Simulation summary

RuO(C2H4)F3_ads on ruthenium (0001) by optB88-vdW//rev-vdW-DF2 (remark: the same calculation in rev-vdW-DF2 missed its lab check) -> formation energy relative to Ru(s), CH4(g), HF(g), H2O(g) and H2(g) 1.17 eV
molecular N2 at an interstitial site in a-InGaZnO4 with a reduced density of 4.75 g/cm³, cavity-adjacent site, molecular η¹-N2 when q = 0, terminal N not metal-coordinated, bound N at r(Zn–N) = 2.39 Å, E_C − E_F = 0, relative to N2(g) by HSE06 (relaxed in HSE06) (remark: a learned potential made the glass; not checked against measurements; without dispersion; one site in one model) -> ΔE_f (charge 0) -0.13 eV
cyclo[CH(O)CHCHCHCHCH]* on Mo(110) by r²SCAN+rVV10//rev-vdW-DF2 (remark: the same calculation in rev-vdW-DF2 missed its lab check) -> ΔE_f (vs. H2O(g), CH4(g), H2(g)) 4.50 eV